Calculated properties

amorphous Al₂O₃ surface with 7.2 F atoms per nm², (1-ethyl-1,4-cyclohexadiene)(ethylbenzene)ruthenium adsorbed, cell footprint 1.11 nm², gas pressure set to 10 Pa; transition-state theory on optB88-vdW//r²SCAN+rVV10 (remark: not checked against measurements; one patch of a glass that a learned potential made; the slab has a lower form); log10 θeq of the intact molecule at 250 °C, neglecting reactions: -0.4
W(110)-(2×1)-O (0.5 ML, threefold hollow sites), tetrakis(dimethylamido)hafnium adsorbed on a full inhibitor layer of butanethiol (bound by BuSH → C4H9S* + ½ H2; 5.3 per nm²), less one molecule per cell,, cell footprint 1.70 nm², gas pressure set to 10 Pa; transition-state theory on r²SCAN+rVV10 (remark: not checked against measurements; the reference layer relaxed to a lower form; with estimated vibrations); log10 θeq of the intact molecule at 250 °C, neglecting reactions: -9.7
clean (111) surface of copper, HfCl4 adsorbed on a full inhibitor layer of imidazole (bound by imidazole → C3H3N2* + ½ H2; 6.1 per nm²), less one molecule per cell,, cell footprint 1.48 nm², gas pressure set to 10 Pa; transition-state theory on r²SCAN+rVV10 (remark: not checked against measurements; with estimated vibrations); log10 θeq of the intact molecule at 250 °C, neglecting reactions: -4.9
clean (111) surface of platinum, H2O adsorbed on a full inhibitor layer of butanal (bound by butanal → C4H7O* + ½ H2; 5.4 per nm²), cell footprint 1.67 nm², gas pressure set to 10 Pa; transition-state theory on optB88-vdW//r²SCAN+rVV10 (remark: r2SCAN+rVV10 missed its lab check on layers' densities and losses); log10 θeq of the intact molecule at 250 °C, neglecting reactions: -11.4
α-cristobalite SiO2(101) with 4.9 OCH3 per nm², Mo(CO)6 adsorbed, 1.63 nm² cell, gas at 10 Pa; transition-state theory on HSE06-D3(BJ)//r²SCAN+rVV10 (remark: not checked against measurements; a lower, reacted state exists); log10 θeq of the intact molecule at 250 °C, neglecting reactions: -8.7
hexagonal La₂O₃(0001) surface with a hydroxyl density of 10.0 OH/nm², MoF6 adsorbed, cell footprint 1.20 nm², gas pressure set to 10 Pa; transition-state theory on HSE06-D3(BJ)//r²SCAN+rVV10 (remark: not checked against measurements; includes a surface proton's move; the slab has a lower form; the surface has many forms, and lower ones may exist); log10 θeq of the intact molecule at 250 °C, neglecting reactions: 0.0
bare TiN(100), tris(methylcyclopentadienyl)yttrium adsorbed on a full inhibitor layer of butanethiol (bound by BuSH → C4H9S* + ½ H2; 5.6 per nm²), less one molecule per cell,, 1.78 nm² cell, gas at 10 Pa; transition-state theory on optB88-vdW//r²SCAN+rVV10 (remark: not checked against measurements; its electronic state is in doubt; the reference layer relaxed to a lower form; with estimated vibrations); log10 θeq of the intact molecule at 250 °C, neglecting reactions: -6.6
a-HfO₂ with an OH site density of 6.7 sites/nm², tris(methylcyclopentadienyl)yttrium adsorbed on a full inhibitor layer of (dimethylamino)trimethylsilane (bound by SiMe3(NMe2) + H* → SiC3H9* + C2H7N; 2.5 per nm²), cell footprint 1.19 nm², gas pressure set to 10 Pa; transition-state theory on optB88-vdW//r²SCAN+rVV10 (remark: not checked against measurements; one patch of a glass that a learned potential made; with estimated vibrations); log10 θeq of the intact molecule at 250 °C, neglecting reactions: -3.5
clean (0001) surface of ruthenium, tricarbonyl(trimethylenemethane)ruthenium adsorbed on a full inhibitor layer of octylphosphonic acid (bound by OctPO3H2 → PC8H18O3* + ½ H2; 5.7 per nm²), less one molecule per cell,, cell footprint 1.57 nm², gas pressure set to 10 Pa; transition-state theory on optB88-vdW//r²SCAN+rVV10 (remark: not checked against measurements; the reference layer relaxed to a lower form; with estimated vibrations); log10 θeq of the intact molecule at 250 °C, neglecting reactions: -6.4
(0001) face of beta-Si₃N₄ with a mixed termination of 6.0 Cl and 6.0 NH per square nanometre, (cyclopentadienyl)tris(dimethylamido)hafnium adsorbed, cell footprint 1.50 nm², gas pressure set to 10 Pa; transition-state theory on r²SCAN+rVV10 (remark: not checked against measurements); log10 θeq of the intact molecule at 250 °C, neglecting reactions: -9.8
amorphous WO3 with 4.1 OH per nm² (a model of tungsten's native oxide), H2 adsorbed on a full inhibitor layer of butylphosphonic acid (bound by BuPO3H2 + OH* → PC4H10O3* + H2O; 1.4 per nm²), 1.46 nm² cell, gas at 10 Pa; transition-state theory on rev-vdW-DF2//r²SCAN+rVV10 (remark: r2SCAN+rVV10 missed its lab check on layers' densities and losses; one patch of a glass that a learned potential made); log10 θeq of the intact molecule at 250 °C, neglecting reactions: -8.2
wurtzite CoO(0001) with 5.7 bridging OH per nm² (a model of cobalt's native oxide), bis(ethylcyclopentadienyl)ruthenium adsorbed on a full inhibitor layer of (dimethylamino)trimethylsilane (bound by SiMe3(NMe2) + H* → SiC3H9* + C2H7N; 2.8 per nm²), 1.40 nm² cell, gas at 10 Pa; transition-state theory on r²SCAN+rVV10 (remark: not checked against measurements; with estimated vibrations); log10 θeq of the intact molecule at 250 °C, neglecting reactions: -9.5
Si(100)-(2×1), with one NH2 and one H on each dimer, and every NH2 on the same side of the row, tricarbonyl(trimethylenemethane)ruthenium adsorbed on a full inhibitor layer of butanethiol (bound by BuSH + NH2* → C4H9S* + NH3; 3.4 per nm²), less one molecule per cell,, 1.18 nm² cell, gas at 10 Pa; transition-state theory on r²SCAN+rVV10 (remark: not checked against measurements; with estimated vibrations); log10 θeq of the intact molecule at 250 °C, neglecting reactions: -8.7
clean (110) surface of molybdenum, MoF6 adsorbed on a full inhibitor layer of ethanol (bound by EtOH → C2H5O* + ½ H2; 5.9 per nm²), cell footprint 1.54 nm², gas pressure set to 10 Pa; transition-state theory on optB88-vdW//r²SCAN+rVV10 (remark: not checked against measurements; the adsorbed precursor is ionized, so this holds only at about one per cell; with estimated vibrations); log10 θeq of the intact molecule at 400 °C, neglecting reactions: 0.0
bare cubic TaN(100), distorted, (cyclopentadienyl)tris(dimethylamido)hafnium adsorbed, 1.54 nm² cell, gas at 10 Pa; transition-state theory on rev-vdW-DF2//r²SCAN+rVV10 (remark: not checked against measurements; a structure isn't fully relaxed; includes a rearrangement of the surface; its electronic state is in doubt; the ideal slab's distortion is peculiar to this cell); log10 θeq of the intact molecule at 250 °C, neglecting reactions: 0.0
amorphous InGaZnO4 with 6.9 OH per nm², methoxo(methyl)bis(methylcyclopentadienyl)hafnium adsorbed, 1.16 nm² cell, gas at 10 Pa; transition-state theory on r²SCAN+rVV10 (remark: not checked against measurements; one patch of a glass that a learned potential made; the slab has a lower form); log10 θeq of the intact molecule at 250 °C, neglecting reactions: -3.6